[r²SCAN+rVV10] YAuSb (space group F-43m), (110) surface: work function = 4.07 eV
[r2SCAN meta-GGA] DyBe2Si2 (space group I4/mmm, tetragonal) (remark: 4f levels left out): calculated E_g = 0.00 eV
[PBEsol] Si: silicon with 1 C, 1 N and 2 H added, and 1 Si removed, in charge state −1, structure 3f1611: relative energy (starting structure = 0) = -1.47 eV
[r2SCAN meta-GGA] Lu2O2Te (space group P-3m1): formation enthalpy = -3.08 eV/atom
[r2SCAN meta-GGA] Na3BS3 (space group C2/c, monoclinic): crystal density = 2.04 g/cc, energy above the convex hull of competing phases = -64 meV atom⁻¹, E_coh = 3.74 eV/atom
[r2SCAN meta-GGA] ZnBeAlF7 (space group P2_1/m, monoclinic): magnetic moment per atom = 0.00 μ_B/atom
[r²SCAN+U] PbNiTeO6 (space group P312): magnetic moment per atom = 0.00 μ_B/atom
[DFT (PBEsol)] TmNi2Ge2 (space group I4/mmm, tetragonal): formation enthalpy = -0.73 eV/atom